Calculated properties

Formula & Space group & Case & Method & Remark & Result \\
\hline
polar-oriented GaN with SiO$_{2}$ overlayers & - & N atom (bonded to 4 Ga at 1.93 to 1.95 Å; 3.1 Å from the defect's centre; 1.4 Å into the GaN from the interface at the Ga face (0001) of GaN) at an N vacancy (charge +1; 3.9 Å into the GaN from the interface at the Ga face (0001) of GaN) in a stack & PBEsol ΔSCF on HSE06 geometries & atoms' shifts narrowly missed their lab check; one small model of the interface & N 1s binding energy minus its average over interior sites of the GaN without the defect 0.24 eV; N 1s ΔBE (initial-state part, ref. mean BE inside GaN without the defect) 0.28 eV; contribution of final-state effects to the nitrogen 1s XPS peak shift from the mean position inside the GaN without the defect -0.04 eV \\
OH-terminated α-cristobalite SiO$_{2}$(101) with 4.9 single Si-OH groups per nm² & - & band of the bend of OH bonded to Si (mixed with the Si-O stretch of O bonded to B and Si; Si-O stretch of OH bonded to Si; 2 modes per cell) at the reacting site after the step O-H* + BCl3 → O-BCl2* + HCl, 1.6 nm² cell & DFT-PBEsol & not checked against measurements; the product may have lower forms & IR intensity per cell from the dynamic dipole normal to the surface 6.1 km/mol \\
vacancy-compensated Ga-doped ZrO$_{2}$ (monoclinic, P21/c) with 6.25% Ga on cation sites and 1.56% vacancies on O sites & - & clamped to the polar phase's (001) plane at 0% biaxial strain, in its own lowest orientation, one quasi-random Zr30Ga2O63 cell & HSE06 on r2SCAN+rVV10 geometries & not checked against measurements & HOMO offset relative to the polar Pca2_1 film, with levels aligned at the anions -0.07 eV; conduction band minimum relative to that of the polar Pca21 film (aligned at the anions) 0.00 eV \\
surface-fluorinated monoclinic HfO$_{2}$(001) bearing 7.6 bridging fluorine atoms per square nanometer & - & F atom (bonded to Mo; F-Mo 1.83 Å) of intact adsorbed MoF6, coverage 0.95 per nm² & r2SCAN ΔSCF on r2SCAN+rVV10 geometries & not checked against measurements; one of several forms of this termination; the surface is metastable, as it has a lower form; partly dissociated, with a bond stretched by over 18%; at best metastable, as a reacted form is lower & initial-state component of the F 1s binding energy shift with respect to F bound to Mo in gaseous MoF$_{6}$ -0.52 eV \\
diamond (carbon) & - & magnesium substitutional paired with the vacancy, charge +1, spin 3/2, about C2h symmetry, nucleus: Mg with 6 C at 2.09 to 2.10 Å, part of the defect, 2.1 Å from the atom with the most spin & DD-PBE0 on HSE06 geometries & a state with opposed spins is lower; the ground state is unsure; the isotropic part lacks core polarization & ²⁵Mg isotropic hyperfine coupling constant 8.50 MHz; b(²⁵Mg) = (A∥ − a)/2 1.77 MHz \\
amorphous Ru60Al15O25 & - & melt-quenched & DFT-PBEsol & its elements have begun to separate, so it may depend on the cell's size; a learned potential made the glass & typical distance from each Al atom to its closest Al neighbor 2.80 Å; typical Al→O NN distance 1.78 Å; typical Al→Ru NN distance 2.92 Å; typical distance from each O atom to its closest O neighbor 2.52 Å; typical O→Ru NN distance 2.16 Å; typical distance from each Ru atom to its closest Ru neighbor 2.48 Å \\
reaction HI* → H* + I* on Mo(110) precovered with 2.3 acac per nm² & - & 1.75 nm² cell, acac: acetylacetonate & optB88-vdW//rev-vdW-DF2 & the same calculation in rev-vdW-DF2 missed its lab check on clean surfaces' barriers; the layer has a lower arrangement that the search missed; the clean surface was searched harder than the layer; the saddle is mainly another motion than the bond's breaking; the clean surface's cell may differ in width; the clean surface's value is doubtful & ΔE$_{a}$,app (covered − clean), with gas-phase reference states 0.94 eV \\
Si$_{2}$CN$_{4}$ (silicon carbodiimide nitride) & Aea2 & niobium dopant on a carbon site & DD-RSH-CAM & the carriers may be the host's own; a charge may not be stable; a further charge may be stable; this method missed its lab check & lowest value of q among the stable charge states -5 e \\
AlCl₂ adsorbed on Al-terminated D023-ZrAl₃(110) & - & - & rev-vdW-DF2 & - & net Bader charge of the adsorbate -0.70 e; work-function difference between the surface with and without the adsorbate, one adsorbate per 1.47 nm² 0.35 eV; maximum harmonic vibrational wavenumber of the adsorbate 462 cm⁻¹ \\
amorphous In-Ga-Zn oxide (In:Ga:Zn = 1:3:6) & - & O atom (bonded to 4 Zn; 2.83 Å from the defect) at interstitial H (charge -1; as H on metal; nearest metals In at 1.8 Å, Zn at 1.9 Å, Zn at 2.5 Å, Zn at 3.0 Å and Zn at 3.0 Å) & LAK on r2SCAN geometries & such values missed their lab check; a learned potential made the glass; usually not the lowest form at this charge & C_Q(¹⁷O) -1.37 MHz \\
a-InGaZnO$_{4}$ cooled at a rate of 270 × 10¹² K/s & - & O atom (bonded to 3 In and 1 Zn; 2.60 Å from the defect) at an O vacancy with one H 4.0 Å away (charge +1; as H on metal; the missing O was bonded to 1 In and 2 Zn; the metals nearest to the vacant site are Zn at 1.8 Å, In at 2.2 Å, Zn at 2.3 Å, In at 2.8 Å and Ga at 3.1 Å) & HSE06 on r2SCAN geometries & such values missed their lab check; a learned potential made the glass; includes a lasting rearrangement of the glass & C_Q(¹⁷O) 1.93 MHz \\
O-vacancy defect near the Hf$_{0.5}$Zr$_{0.5}$O$_{2}$(100) (orthorhombic)/Al$_{2}$O$_{3}$ (amorphous) interface & - & 0.1 Å into the amorphous Al2O3 from interface 2, at a site bonded to 2 Al + 1 Hf + 1 Zr & DFT-HSE06 & one site in one model; this method missed its lab check & isotropic HFCC (91Zr) of the atom with the largest spin population, charge state -1 34.3 MHz \\
rutile germanium dioxide & - & silver dopant on a germanium site, net spin 2 μB at charge -1 and 1 μB at charge -2 & DFT-HSE06 & such barriers missed their lab check, and real ones can be far lower & classical barrier for electron capture at charge state -1 (configuration-coordinate diagram) 0.01 eV; nonradiative electron capture barrier in the Marcus approximation, charge state -1 before capture 0.01 eV; hole capture barrier E$_{b}$ (classical, CCD, initial charge state q = -2) 1.37 eV; Marcus barrier for valence-band hole capture by the -2 charge state 1.25 eV \\
amorphous In-Ga-Zn oxide (In:Ga:Zn = 2:3:1) & - & Zn atom (bonded to 4 O at 1.91 to 1.99 Å), defect-free, quenched sample 4 & HSE06 on r2SCAN geometries & such values missed their lab check; a learned potential made the glass & nuclear quadrupole coupling constant C_Q of ⁶⁷Zn 5.2 MHz \\
Ni (nickel) & Fm$\bar{3}$m & Br at a vacancy trap site, ferromagnetic & r2SCAN on rescaled RPBE geometries & not checked against measurements; the small cell strains the interstitial, raising its energy; this functional tends to overestimate metals' moments & base-10 logarithm of the number of vacancies per host atom needed to bind half of the bromine atoms at 100 °C -76.3; base-10 logarithm of the number of vacancies per host atom needed to bind half of the bromine atoms at 400 °C -42.6; base-10 logarithm of the number of vacancies per host atom needed to bind half of the bromine atoms at 800 °C -26.9 \\
unsupported (001) nanosheet comprising 6 cationic layers of antipolar Pbca-Hf$_{0.5}$Zr$_{0.5}$O$_{2}$ & - & indexed on a 10.0 × 5.2 × 5.1 Å cell, Hf and Zr in alternate planes, bare, doped with 1 Ge for Hf per 53 Å² cell, dopants in the outermost cation layer & LDA on r2SCAN+rVV10 geometries & not checked against measurements & solution energy (rutile GeO$_{2}$ consumed, monoclinic HfO$_{2}$ formed) -0.122 eV per Ge; change in E$_{vac}$(dopant side) − E$_{vac}$(far side) due to doping 0.21 eV \\